* SnGe₁₁ in Pm, No. 6, v_Ge× (site 4 of 11), 24-atom simulation cell: SCAN (remark: doubtful: a label or description may not fit the structure that was computed) near-Fermi-level density of states (DOS, window half-width ≈ 0.4 eV) 0.170 states/eV per atom